Calculated properties

compound; symmetry; system; method; result; measured
Ti2PtNiSi2; Pmn21; -; r²SCAN; "a-axis lattice constant 3.717 Å; b-axis lattice constant 6.240 Å; unit-cell parameter c 7.193 Å"; -
Ti2ReB2; P4/mbm; substitutional W impurity at the Re site (WRe), 1 out of 6; GGA-PBEsol; "a-axis lattice constant 5.917 Å; unit-cell parameter c 3.139 Å; average of the 12 shortest interatomic distances from the doping site 2.592 Å; change in cell volume per atom 0.521 %"; -
Lu2IrAgBi2; R3m; -; GGA-PBE; "a-axis lattice constant 4.757 Å; unit-cell parameter c 23.27 Å"; -
Zn2SnSiO6; P21/c; Al substituting for Si, 1 in 4; GGA-PBEsol; "a-axis lattice constant 5.071 Å; b-axis lattice constant 5.145 Å; unit-cell parameter c 8.994 Å; average of the 6 shortest interatomic distances from the doping site 1.898 Å; change in cell volume per atom 1.137 %"; -
pyrite-type PdSe2; -; -; GGA-PBE; a-axis lattice constant 6.270 Å; -
TaNb3Se8; P2/m; -; r²SCAN; "a-axis lattice constant 5.886 Å; b-axis lattice constant 3.490 Å; unit-cell parameter c 13.12 Å"; -
Pd2BiSb; P-6m2; -; GGA-PBE; "a-axis lattice constant 4.215 Å; unit-cell parameter c 5.778 Å; mass density 10.15 g/cm^3; mean nearest-neighbour (NN) spacing 2.815 Å; minimum nearest-neighbour distance 2.800 Å"; -
B5AlSb6; P3m1; substitutional Sn impurity at the B site (SnB) (site 3 of 5), 1 out of 20; GGA-PBEsol; "a-axis lattice constant 3.801 Å; unit-cell parameter c 19.18 Å; average of the 4 shortest interatomic distances from the doping site 2.661 Å; change in cell volume per atom 3.331 %"; -
In3GaSb4; P-43m; substitutional Sn impurity at the Ga site (SnGa), 1 out of 4; GGA-PBEsol; "a-axis lattice constant 6.463 Å; average of the 4 shortest interatomic distances from the doping site 2.874 Å; change in cell volume per atom 2.027 %"; -
Mg2Hg2SeTe3; Pmm2; substitutional Sb impurity at the Te site (SbTe) (site 2 of 2), Sb doping level: 8.33%; GGA-PBE; "a-axis lattice constant 4.551 Å; b-axis lattice constant 9.213 Å; unit-cell parameter c 6.434 Å; average of the 4 shortest interatomic distances from the doping site 2.779 Å; change in cell volume per atom -0.139 %"; -
Si; P-1; -; GGA-PBEsol; "a-axis lattice constant 3.844 Å; b-axis lattice constant 6.335 Å; unit-cell parameter c 7.173 Å"; -
Ag3In; Fmmm; -; GGA-PBEsol; "a-axis lattice constant 5.810 Å; b-axis lattice constant 5.823 Å; unit-cell parameter c 8.383 Å; mass density 10.27 g/cm^3; mean nearest-neighbour (NN) spacing 2.905 Å; avg. distance from Ag to its 12 NNs 2.927 Å"; -
Cd2ZnTe3; P3m1; substitutional Li impurity at the Zn site (LiZn), 1 out of 4; GGA-PBEsol; "a-axis lattice constant 4.482 Å; average of the 4 shortest interatomic distances from the doping site 2.699 Å; change in cell volume per atom -0.060 %"; -
Ti3CN2; I4/mmm; -; r²SCAN; "a-axis lattice constant 3.014 Å; unit-cell parameter c 12.85 Å"; -
SnGe3O8; P2; -; GGA-PBEsol; "a-axis lattice constant 4.444 Å; b-axis lattice constant 5.444 Å; unit-cell parameter c 4.911 Å; mass density 6.495 g/cm^3; mean nearest-neighbour (NN) spacing 1.886 Å; interaxial angle β in the conventional cell 91.37 degrees"; -
pyrite FeS2; Pa-3; -; GGA-PBEsol; "a-axis lattice constant 5.328 Å; mass density 5.268 g/cm^3; mean nearest-neighbour (NN) spacing 2.191 Å; minimum nearest-neighbour distance 2.176 Å"; a = 5.42 Å (C2 (pyrite type), diffraction), density = 5 g/cm³ (pyrite)